C9H7P3 (P-1), +2% biaxial strain in the (001) plane; r²SCAN+D3(BJ); atomic volume: 13.4 A^3/atom
cesium potassium vanadium bromide Cs2KVBr6 (Fm-3m), spin-polarized, FM; DFT-PBEsol; atomic volume: 34.8 A^3/atom
intermetallic Au4Cu3 (I4/mmm); HISS (remark: doubtful: it relaxed to a cell whose proportions differ from the given one's by over 8%); atomic volume: 15.2 A^3/atom
intermetallic Ta2MnPt9 (P4/mmm); BEEF-vdW; atomic volume: 16.0 A^3/atom
AuSnSb (P4222); PET-MAD-S 1.6 (machine-learned potential); atomic volume: 26.0 A^3/atom
intermetallic Sc2RuPd (Fm-3m); LAK; atomic volume: 17.8 A^3/atom
ordered ZnS0.5Se0.5 (Cm), ε_[100] = -0.5%, uniaxial; DFT-r2SCAN; atomic volume: 21.1 A^3/atom
Hf6GeAs2 (P-6); DFT-PBEsol; atomic volume: 18.7 A^3/atom
intermetallic MnFe3PtNi (Pmm2), under an applied pressure of 2.5 GPa; DFT-PBEsol (remark: doubtful); atomic volume: 11.5 A^3/atom
Mg6SSeTe4 (P3m1); DFT-HSE06; atomic volume: 30.4 A^3/atom
magnesium tin sulfide Mg2SnS4 (I-42m); SG4; atomic volume: 24.8 A^3/atom
In2GaAlN4 (Imm2), +2% biaxial strain in the (001) plane; DFT-HSE06; atomic volume: 13.4 A^3/atom
SnGe4Si7 (P3m1), +3% biaxial strain in the (0001) plane; vdW-DF2; atomic volume: 25.3 A^3/atom
intermetallic Ni2AgCu5 (C2/m), under biaxial strain of +2% in the (010) plane; DFT-PBEsol; atomic volume: 12.0 A^3/atom
intermetallic Ag2Al (Pmmn), under biaxial strain of -1.5% in the (001) plane; DFT (LDA); atomic volume: 15.5 A^3/atom
Zr4PSe5 (C2/m), under biaxial strain of +1.6% in the (001) plane; PET-OMat-S (machine-learned potential); atomic volume: 23.8 A^3/atom
intermetallic ScNi3Ga2 (P6_3/mmc), ε_[0001] = -2%, uniaxial; PET-OMat-S (machine-learned potential); atomic volume: 13.6 A^3/atom
YLuH2O2S2 (Pm); DFT-HSE06; atomic volume: 15.1 A^3/atom
molybdenum manganese arsenide MoMnAs (P4/nmm), ε_[100] = +3%, uniaxial; DFT-PBEsol; atomic volume: 15.1 A^3/atom
lanthanum yttrium oxide La7YO12 (Pm), under an applied pressure of 3 GPa; PET-OMAD-S (machine-learned potential); atomic volume: 14.9 A^3/atom
Y4PdAu2Zn (R-3m), -1% uniaxial strain along [11-20]; PET-OMat-S (machine-learned potential); atomic volume: 22.8 A^3/atom
hafnium nickel germanide Hf3Ni4Ge4 (Immm); vdW-DF3-opt1; atomic volume: 14.5 A^3/atom
Cu4KRbCl4I2 (Pm), under biaxial strain of +4.5% in the (100) plane; PET-OMat-S (machine-learned potential); atomic volume: 28.3 A^3/atom
HfAgBaNaS4 (P-42c); DFT-PBEsol; atomic volume: 24.9 A^3/atom
ordered InTe0.5Se0.5 (Fmmm), under biaxial strain of -0.75% in the (010) plane; MACE-MPA-0 (machine-learned potential); atomic volume: 31.7 A^3/atom
La2MnPd3P4 (P-4m2); HISS (remark: not the ground state; doubtful); atomic volume: 18.2 A^3/atom
scandium titanium nitride Sc2Ti3N4 (P-3m1), under biaxial strain of -1% in the (0001) plane; DFT-PBEsol; atomic volume: 10.8 A^3/atom
lead tin sulfide PbSn4S5 (R-3m); DFT-r2SCAN; atomic volume: 24.9 A^3/atom
Zr3Si5C6Ge2 (P3m1); r²SCAN+rVV10; atomic volume: 14.2 A^3/atom
MnCo (Pm-3m), +1.5% uniaxial strain along [001]; MACE-MPA-0 (machine-learned potential); atomic volume: 11.9 A^3/atom
Ca2HfO4 (I4/mmm); DFT-r2SCAN; atomic volume: 14.1 A^3/atom
TaP (I41md); SCAN; atomic volume: 15.5 A^3/atom